DFT results

formula & system & theory & remark & result \\
\hline
vapor-phase ligand metathesis of ReCl$_5$ with Zn(C$_2$H$_5$)$_2$ giving Re(C$_2$H$_5$)Cl$_4$ and Zn(C$_2$H$_5$)Cl & - & PBE0-D3(BJ)//ωB97X-D3(BJ) (ωB97X-V for some structures) & not checked against measurements; strong spin-orbit coupling is left out & enthalpy change from reactants to products at 298 K -117.3 kJ/mol \\
nitrided SiO2 on the polar faces of 4H-SiC & Si atom (bonded to 1 H at 1.46 Å, 2 O at 1.62 to 1.65 Å and 1 N at 1.72 Å; bonded to the added H; 1.8 Å into the amorphous SiO2 from the interface at the Si face (0001) of 4H-SiC) at an O vacancy with added H (charge 0; spin moment 1 μB; 1.6 Å into the amorphous SiO2 from the interface at the Si face (0001) of 4H-SiC) in a stack & PBEsol ΔSCF on HSE06 geometries & atoms' shifts narrowly missed their lab check; one small model of the interface; a lower structure may be missing; the frozen core made Si's shifts 12% too large in test molecules; includes this model's interface dipole & initial-state contribution to the Si 2p core-level shift relative to the mean line position inside defect-free 4H-SiC 0.17 eV; screening contribution to the Si 2p binding-energy shift, referenced to the average peak position inside the 4H-SiC without the defect 0.98 eV \\